Calculated properties

Crystal	Space group	Theory	Result
KLiPaTe3	Cmcm	r²SCAN+rVV10	volume 33.2 Å^3/atom
La6PtBr10	P-1	r²SCAN+rVV10	ΔHf -1.98 eV per atom
BaPdF5	P-1	HSE	computed energy gap 2.38 eV
Zr2VN2	C2/m	r²SCAN	color coordinate L* 76; colour parameter a* 0.00; CIELAB b* 0.00; CIE 1976 a,b chroma 0.00
TaPt9Zn2	P4/mmm	r²SCAN	ε2^inter(0.5 eV) 32; ε2^inter(0.75 eV) 34; ε2^inter(1 eV) 43; ε2^inter(1.25 eV) 31; ε2^inter(1.5 eV) 29; ε2^inter(2 eV) 41
Ti2Pd9Ag	P4/mmm	r²SCAN	color coordinate L* 84; colour parameter a* 2; CIELAB b* 0.00; CIE 1976 a,b chroma 2
lomonosovite (Na5Ti2Si2O9(PO4))	-	r²SCAN	bandgap (r2SCAN, SOC not included) 3.06 eV
KHgPaCl6	P-31c	r²SCAN+rVV10	mean energy of the filled protactinium 5f states measured from the valence band edge -3.00 eV; per-atom electron population of the occupied Cl(3p) states 5.3; mean energy of the filled chlorine 3p states measured from the valence band edge -3.24 eV
BaSrMgSe3	Pnma	r²SCAN+rVV10	G 23.8 GPa; elastic modulus 60.3 GPa; negative ratio of transverse to axial strain 0.27; calculated density 4.63 g/cm3; bulk modulus −V(∂P/∂V) 43.2 GPa; universal anisotropic index 0.07
Cs2Mg3NpF12	R-3m	r²SCAN shifted to the HSE06 gap	ordinary index no at 589 nm (E ⊥ c) 1.46; refractive index n in the crystallographic c direction at λ = 589 nm 1.45
Ce3Si6N11	P4bm	r²SCAN	per-atom electron population of the occupied N(2p) states 4.4; mean energy of the filled nitrogen 2p states measured from the valence band edge -4.97 eV
ScCu6Si2	P4/mmm	r²SCAN	reflectance at a wavelength of 450 nm 50 %; reflectance at a wavelength of 550 nm 46 %; reflectance at a wavelength of 633 nm 61 %; reflectance at a wavelength of 650 nm 62 %
LaWN3	Pmc21	r²SCAN	electron effective mass along [100] 0.24 mₑ; electron effective mass along the c axis 0.47 mₑ; electron effective mass along b 0.66 mₑ
Sr2NiH4	Pmmn	r²SCAN	principal component of the electric field gradient at the strontium site 1.08 ×10²¹ V/m²; asymmetry parameter η of the Sr EFG tensor 0.79; magnitude of the Sr quadrupole coupling constant 7.95 MHz; highest Sr NQR frequency 1.26 MHz; principal component of the electric field gradient at the nickel site 0.92 ×10²¹ V/m²; asymmetry parameter η of the Ni EFG tensor 0.98
Nb6FeGa2	P-62m	r²SCAN	volume 16.7 Å^3/atom
GeSi2P4	P-42m	r²SCAN	ε2^inter(3 eV) 7.0; ε2^inter(5 eV) 20
RbGe2Cl5	Cmcm	r²SCAN+rVV10	electron effective mass along [100] 0.10 mₑ; electron effective mass along the c axis 2.0 mₑ; electron effective mass along b 4.6 mₑ
C7H10FN3O3S	P-1	r²SCAN+rVV10	distance to the convex hull 178 meV atom⁻¹; crystal binding energy relative to isolated atoms 4.64 eV per atom; calculated density 1.63 g/cm3
La5MgAl3	P63/mcm	r²SCAN	reflectance at a wavelength of 450 nm 63 %; reflectance at a wavelength of 550 nm 62 %; reflectance at a wavelength of 633 nm 61 %; reflectance at a wavelength of 650 nm 61 %
CaAu(SeO3)2	C2/c	r²SCAN shifted to the HSE06 gap	static refractive index n(0) 1.98; high-frequency relative permittivity 3.93; refractive index at 589 nm 2.15; long-wavelength birefringence 0.309; birefringence (λ = 589 nm) 0.658; direct-transition absorption onset at α = 1 × 10⁴ cm⁻¹ 2.36 eV
BaSr2Bi2	P-3m1	r²SCAN+rVV10	average Bader charge of Ba 1.31 e; average Bader charge of Sr 1.35 e; average Bader charge of Bi -2.01 e
BaTaSbO6	P-31c	r²SCAN+SOC	SOC-induced valence-band spin splitting 0.00 meV; spin-splitting coefficient αVB 0.00 eV Å; conduction-band spin splitting 0.00 meV; spin-splitting parameter α of the conduction band 0.00 eV Å
Y2IrGe2	P4/mbm	r²SCAN	reflectance at a wavelength of 450 nm 45 %; reflectance at a wavelength of 550 nm 44 %; reflectance at a wavelength of 633 nm 43 %; reflectance at a wavelength of 650 nm 43 %
MgAl	Cmcm	r²SCAN	D(EF) 0.37 per eV per atom